Computed values

r2SCAN+rVV10 predicts that tetragonal TaIr3Al2 (P4/mmm, No. 123) (at 5 GPa) has an average volume per atom of 13.9 Å3/atom.
HSE06 hybrid DFT predicts that monoclinic RhCoRu2Ni2 (Cm, No. 8) (remark: doubtful) has an average volume per atom of 12.8 Å3/atom.
HSE06 hybrid DFT gives orthorhombic Ba3Ga2Ge2 (Immm, No. 71) an average volume per atom of 31.4 Å3/atom.
optPBE-vdW predicts that trigonal CrWMo2C2N2 (P-3m1, No. 164) has an average volume per atom of 9.9 Å3/atom.